At the r2SCAN meta-GGA level, the 193Ir Mössbauer spectrum of IrPd₃Al₄ (P4/mmm) shows an isomer shift against Ir metal (Ir) of -0.34 mm/s.

According to r2SCAN meta-GGA, the 193Ir Mössbauer spectrum of Fe₃NiIr₂ (Cmmm) has an isomer shift against Ir metal (Ir) of 0.73 mm/s.